PET-MAD-S 1.6 (machine-learned potential) predicts that In3BN4 (P-43m) has a volume of 12 Å³/atom.

PBE predicts that NbWMo2Ge4Si4 (P1) has a volume of 15 Å³/atom.